Calculated properties

When an antimony-on-cobalt substitution (Sb_Co) in Co2AlSi2 (P-3m1) (1 in every 12 substituted) is calculated with DFT (PBEsol), the near-Fermi-level density of states (DOS, window half-width ≈ 0.4 eV) is 0.284 states/eV per atom. We ran PET-OMat-S (machine-learned potential) on a neutral carbon-on-boron antisite (C_B) (next to 2 B and 1 C) in LuB2C (Pbam) (32-atom host supercell, chemical potentials taken from the elemental phases) and found that its E_f is 1.21 eV. We ran LAK on the (110) ordered In0.5Al0.5Bi surface (I-42d) (9.3 Å thick film) and found that its IP is 4.33 eV. When a cadmium-on-vanadium substitution (Cd_V) in MgV2O5 (Cmcm) (25% Cd doping) is calculated with DFT (r2SCAN) (remark: doubtful: the moment doesn't fit the electron count, so bands are partly filled on this k-mesh), the net magnetic moment of the simulation cell (spin only) is 1.147 μB and the largest local magnetic moment (spin contribution) is 0.701 μB. We ran DFT (r2SCAN) on Ag6SnSO8 (I4_1/amd) and found that its formation energy is -0.80 eV atom⁻¹. We ran hybrid DFT (HSE06) on the (10-10) FePt2 surface (P6_3/mmc) (14.9 Å thick film) and found that its near-Fermi-level density of states (DOS, window half-width ≈ 0.2 eV) is 0.350 states/eV per atom, its spin polarisation near the Fermi level is -29.95 % and its largest local magnetic moment (spin contribution) is 3.679 μB. We ran hybrid DFT (HSE06) on the (100) YCoRuGe2 surface (I-4m2) (6.1 Å thick film) and found that its calculated energy gap is 0.00 eV. When the (110) NaAlSe2 surface (I-42d) (7.0 Å thick film) is calculated with GW (G₀W₀@r2SCAN), the calculated direct gap E_g,dir is 5.123 eV.